We ran r2SCAN meta-GGA on Fe11Co2Pt3 (Pm-3m) and found that its bulk elastic modulus is 195 GPa.
We ran r2SCAN meta-GGA on Al₂CaO₄ (Cmcm) and found that its bulk elastic modulus is 199 GPa.
We ran r2SCAN meta-GGA on Sn₂CoFe₅ (Amm2) and found that its bulk elastic modulus is 123 GPa.
We ran r2SCAN+rVV10 on Cd2AlAsS2 (R3m) and found that its bulk elastic modulus is 60 GPa.
We ran r2SCAN meta-GGA on BiCaNa (P4/nmm) and found that its bulk elastic modulus is 30 GPa.
We ran r2SCAN+U on CuCo2O3 (P3m1) and found that its bulk elastic modulus is 155 GPa.
We ran r2SCAN meta-GGA on LuFe6Ga6 (Immm) and found that its bulk elastic modulus is 134 GPa.
When Ti3Cr3SnGeSi (P-6) is calculated with r2SCAN meta-GGA, the bulk elastic modulus is 118 GPa.
When HfMnP (Pnma) is calculated with r2SCAN meta-GGA, the bulk elastic modulus is 177 GPa.
When GaMn₄Ge (P2/m) is calculated with r2SCAN meta-GGA, the bulk elastic modulus is 83 GPa.
We ran r2SCAN meta-GGA on Mo₃TiB₈ (Pm) and found that its bulk elastic modulus is 300 GPa.
When NiMoP (P6̄2m) is calculated with r2SCAN meta-GGA, the bulk elastic modulus is 257 GPa.